Simulation summary

RPBE//r2SCAN+rVV10 gives the reaction CHO2* + H2O → HCOOH + OH* at a full inhibitor layer of HCOOH (bound by HCOOH → CHO2* + ½ H2; 7.6 per nm²) on bare Ru(0001) (1.57 nm² cell) (remark: r2SCAN+rVV10 missed its lab check on layers' densities and losses) an activation energy from the adsorbed state of 1.81 eV and a transition-state energy relative to the separated reactants of 1.93 eV. r2SCAN+rVV10 gives the reaction SiH2Cl2(g) → SiHCl2* + H* (dissociative adsorption) at two neighbouring rebonded atoms at a step's foot (bare Ge and bare Ge) on otherwise H-covered Si(001)-2×1 with rebonded SB steps (4.73 nm² cell) (remark: this method missed its lab check on barriers; no saddle was found) a barrier height with respect to the start of the path of 0.00 eV. ωB97M-V//r2SCAN+rVV10 predicts that the reaction O-H* + (O)2Hf(NMe2)2* → (O)3Hf(NMe2)* + HNMe2 (later ligand exchange; following O-H* + Hf(NMe2)4 → O-Hf(NMe2)3* + HNMe2 and then O-H* + O-Hf(NMe2)3* → (O)2Hf(NMe2)2* + HNMe2; the grafted Hf is bonded to four O of the surface) on m-HfO2(-111) surface with mixed hydroxylation, 2.3 bridging and 2.3 terminal OH per nm² (slab model with a 1.31 nm² lateral cell) (remark: r2SCAN+rVV10 missed its lab check on barriers; may be largely strain) has a barrier height with respect to the start of the path of 0.90 eV, a reverse activation energy from the adsorbed products of 0.65 eV and an overall energy barrier including desorption (largest rise from any state to a later one) of 2.09 eV. optB88-vdW//r2SCAN+rVV10 predicts that the reaction F* + MoOCl4 → MoOFCl4* (bound by one of its O in the place of that F) on amorphous Al2O3 with 7.2 F per nm² (1.11 nm² cell) (remark: r2SCAN+rVV10 missed its lab check on barriers; includes a rearrangement of the surface; one patch of a glass that a learned potential made; the slab has a lower form) has an activation energy from the adsorbed state of 1.04 eV. rev-vdW-DF2//r2SCAN+rVV10 predicts that the reaction MoCp2H2 → MoH2(C5H5)* + C5H5* (MoCp2H2 = bis(cyclopentadienyl)dihydridomolybdenum) at a full inhibitor layer of bis(dimethylamino)dimethylsilane (bound by SiMe2(NMe2)2 → SiC4H12N* + C2H6N*; 1.1 per nm²) on bare TiN(100) surface (1.78 nm² of surface per supercell) (remark: not checked against measurements; its electronic state is in doubt) has an activation energy from the adsorbed state of 2.57 eV. r2SCAN+rVV10 predicts that the etch step (*Si)2(*SiH)Si(CH3) + HF(g) → (*Si)2SiF(CH3) + *SiH2 (HF breaking the Si-Si dimer bond) on Si(100)-(2×1), with one H on each dimer atom (1.18 nm² cell) (remark: this method missed its lab check on barriers) has an activation barrier relative to the adsorbed reactants of 1.56 eV, a transition-state energy relative to the separated reactants of 1.36 eV and a reverse barrier height of 2.56 eV. rev-vdW-DF2//r2SCAN+rVV10 predicts that the etch step (*O)2SiF(OH) + H2O(g) → (*O)SiF(OH)2 + *OH (H2O breaking the Si-O back bond) on OH-terminated α-quartz SiO2(0001) (9.7 geminal silanols/nm²) (periodic surface cell, 1.44 nm² in area) (remark: r2SCAN+rVV10 missed its lab check on barriers; a higher saddle may lie on the way) has an activation barrier relative to the adsorbed state of 1.53 eV, a transition-state energy relative to the separated reactants of 1.03 eV and an activation energy of the reverse reaction of 1.03 eV. r2SCAN+rVV10 gives the reaction H(g) + SiH3* → SiH2* + H2(g) (abstraction by a radical) at a surface Si atom at a step's edge on otherwise hydrogen-covered (000-1) face of 4H-SiC with bilayer steps (neighbouring Si atom carrying H, lateral cell area 2.62 nm²) (remark: this method missed its lab check on barriers; no saddle was found) a barrier height with respect to the start of the path of 0.00 eV and an overall energy barrier including desorption (largest rise from any state to a later one) of 0.04 eV. rev-vdW-DF2//r2SCAN+rVV10 predicts that the reaction MoCl5 → MoCl4* + Cl* at a full inhibitor layer of acetylacetone (enol) (bound by Hacac + OH* → C5H7O2* + H2O; 3.0 per nm²) on hydroxylated monoclinic ZrO2(-111), with 4.5 bridging OH per nm² (1.33 nm² cell) (remark: not checked against measurements; an unconfirmed saddle; the adsorbed precursor is ionized, so this holds only at about one per cell) has an activation energy from the adsorbed state of 1.12 eV. r2SCAN+rVV10 gives the reaction MoCl5 → MoCl4* + Cl* (dissociative adsorption) on Nb(110) surface, no adsorbates or surface termination groups (slab model with a 1.23 nm² lateral cell) (remark: this method missed its lab check on barriers; no saddle was found; the barrier from the intact adsorbed state is unknown) a barrier height with respect to the start of the path of 0.00 eV. HSE06-D3(BJ)//r2SCAN+rVV10 gives the reaction Cl* + H* → HCl(g) (recombinative desorption) at the two atoms of one dimer (Ge-Cl and Ge-H) on otherwise clean Ge(001)-2×1 with in-plane strain ε∥ = −1.5% (slab model with a 2.48 nm² lateral cell) (remark: r2SCAN+rVV10 missed its lab check on barriers) an E_a of 1.64 eV, a reverse activation energy from the adsorbed products of 0.08 eV and an overall energy barrier including desorption (largest rise from any state to a later one) of 1.89 eV. optB88-vdW//r2SCAN+rVV10 gives the reaction Ru(C6H6)(chd) → Ru(C6H6)* + chd (Ru(C6H6)(chd) = (benzene)(1,3-cyclohexadiene)ruthenium) on a-Si3N4 with 4.3 NH2/nm² and 4.3 NH/nm² (1.16 nm² of surface per supercell) (remark: r2SCAN+rVV10 missed its lab check on barriers; a lower path may exist; from a constrained structure, not a true saddle; its edge-sharing tetrahedra may be unusually reactive; one patch of a glass that a learned potential made; the slab has a lower form) an activation energy from the adsorbed state of 2.49 eV and a transition-state energy relative to the separated reactants of 1.45 eV. RPBE//r2SCAN+rVV10 predicts that the etch step NF3(g) → F (on 3 Cu) + NF2 (on 1 Cu) (NF3 breaking its N-F bond) on Cu(111) at zero adsorbate coverage (periodic surface cell, 0.88 nm² in area) (remark: not checked against measurements; a structure isn't fully relaxed) has an activation barrier relative to the adsorbed state of 0.52 eV, a transition-state energy relative to the separated reactants of 0.80 eV, an activation energy of the reverse reaction of 1.51 eV and an overall energy barrier (largest energy rise from any state to any later state) of 0.80 eV. rev-vdW-DF2//r2SCAN+rVV10 predicts that the etch step CH3Cl(g) → CH3 (on 1 Al and 1 N) + Cl (on 1 Al) (CH3Cl breaking its C-Cl bond) on bare (10-10) surface of AlN (simulation box with 0.93 nm² in-plane area) (remark: not checked against measurements) has an activation barrier relative to the adsorbed reactants of 1.15 eV, a transition-state energy relative to the separated reactants of 0.22 eV and a reverse barrier height of 2.79 eV. r2SCAN+rVV10 predicts that the reaction Cl* + H* → HCl(g) (recombinative desorption) at neighbouring atoms of two dimers in one row (Ge-Cl and Ge-H) on otherwise H-covered Ge(001)-2×1, with one As atom as the first atom's partner in its dimer (no H on As, 2.56 nm² cell) (remark: this method missed its lab check on barriers; no saddle was found) has an E_a of 2.30 eV. RPBE//r2SCAN+rVV10 gives the etch step *WF4 + *F → WF5(g) (the W is an adatom, and takes F from the terrace) on W(110) with 0.9 F per nm² on its terrace (1.13 nm² cell) (remark: not checked against measurements; a higher saddle may lie on the way) an E_a of 0.85 eV and a reverse activation barrier relative to an intermediate of 0.23 eV. r2SCAN+rVV10 predicts that the reaction NMe3 → C3H8N* + H* (by C-H scission; NMe3 = trimethylamine) on bare (110) face of molybdenum (1.12 nm² of surface per supercell) (remark: this method missed its lab check on barriers) has an activation energy from the adsorbed state of 0.62 eV and a transition-state energy relative to the separated reactants of -0.73 eV. rev-vdW-DF2//r2SCAN+rVV10 gives the reaction Al (second layer) + Si (top layer) → Al (top layer) + Si (second layer) (direct exchange between the top two layers; the two bonded atoms swap places directly, with no adatom or vacancy to help) on clean Si(001)-2×1, strained by +1.5% in its plane (2.44 nm² cell) (remark: not checked against measurements; a bare dimer is flat rather than buckled in some state; on this stretched face a flat dimer may be lower) an E_a of 1.43 eV and an activation energy of the reverse reaction of 1.79 eV. rev-vdW-DF2//r2SCAN+rVV10 gives the reaction Zn(CH3)2(g) → ZnCH3* + CH3* (dissociative adsorption; ZnCH3 goes to the Ga atom and CH3 to the As atom) at the two atoms of one dimer (bare Ga and bare As) on clean GaAs(001) with α-type c(4×4) reconstruction (at the center dimer of a dimer block, 1.28 nm² supercell) (remark: r2SCAN+rVV10 missed its lab check on barriers; a barrierless path may exist; a lower path may exist) an activation barrier relative to the adsorbed state of 0.60 eV, a transition-state energy relative to the separated reactants of 0.26 eV, an E_a,rev (from an intermediate) of 1.30 eV and an overall activation energy, largest rise from any state to a later one of 0.60 eV. HSE06-D3(BJ)//r2SCAN+rVV10 gives the reaction P (adatom) + Ge (top layer) → P (top layer) + Ge (adatom) (an adatom's exchange into the top layer) on clean Si(001)-(2×1) with a top layer of Ge (slab model with a 2.36 nm² lateral cell) (remark: not checked against measurements; its electronic state is in doubt) an E_a of 0.70 eV and an activation energy of the reverse reaction of 0.90 eV. rev-vdW-DF2//r2SCAN+rVV10 predicts that the reaction O-H* + MoOCl4 → O-MoOCl3* + HCl on amorphous Si2N2O with 1.7 NH2, 3.4 OH and 3.4 NH per nm² (1.18 nm² cell) (remark: r2SCAN+rVV10 missed its lab check on barriers; its edge-sharing tetrahedra may be unusually reactive; one patch of a glass that a learned potential made; the slab has a lower form) has an activation energy from the adsorbed state of 0.37 eV and a transition-state energy relative to the separated reactants of -0.60 eV. r2SCAN on r2SCAN+rVV10 geometries gives the reaction Al-O + HF → Al-F + H-O of one molecule with one Al-O bond in amorphous-phase Al2SiO5 (for one reaction site picked to give a low-energy transition state, where O joining 1 Si and 1 Al at 121° is displaced from Al bonded to 4 O, breaking a 1.72 Å bond) (remark: barely checked against measurements; a learned potential made the glass; probably about 0.2 eV too low, to judge by coupled cluster on molecules; the search is unsure in glasses with a metal; next to no barrier is left with zero-point energy; the attacked bond doesn't fully break) an E_TS − E(lowest state of the molecule beside the bond) of 0.02 eV. rev-vdW-DF2//r2SCAN+rVV10 predicts that the etch step HCl(g) → Cl (on 1 Ir) + H (on 1 Ir) (HCl breaking its H-Cl bond) on Ir(111) at zero adsorbate coverage (periodic surface cell, 1.02 nm² in area) (remark: not checked against measurements) has an activation barrier relative to the adsorbed state of 0.03 eV, a transition-state energy relative to the separated reactants of -0.19 eV, an activation energy of the reverse reaction of 0.80 eV and an overall energy barrier (largest energy rise from any state to any later state) of 0.03 eV.